At the transition-state theory on r2SCAN+rVV10 (no better than guessing on published processes) level, the initial uptake of Mo(C6H6)2 with no inhibitor on bare Pt(111) versus amorphous SiO2 with 4.1 OH per nm² (precursor at 10 Pa) (remark: this method missed its lab check on sticking probabilities; first steps on ideal surfaces, not a film's selectivity; one patch of a glass that a learned potential made; the limits are for a further step that takes 1 s or no time; the slab has a lower form; this approach missed its lab check on selectivity; uptake on Pt(111) may be too high; uptake on SiO2 may be too low) shows a lower limit of log10 of the uptake rate on Pt(111) over that on SiO2 (150 °C) of 4.4, a lower limit of log10 of the uptake rate on Pt(111) over that on SiO2 (250 °C) of 4.4, a lower limit of log10 of the uptake rate on Pt(111) over that on SiO2 (350 °C) of 4.4, a upper limit of log10 of the uptake rate on Pt(111) over that on SiO2 (150 °C) of 7.3, a upper limit of log10 of the uptake rate on Pt(111) over that on SiO2 (250 °C) of 9.4 and a upper limit of log10 of the uptake rate on Pt(111) over that on SiO2 (350 °C) of 10.7.